PtSi4As2 (Cm, monoclinic); HSE06; calculated electronic band gap: 1.00 eV
WTeO6 (R-3, rhombohedral); HSE06; calculated electronic band gap: 3.39 eV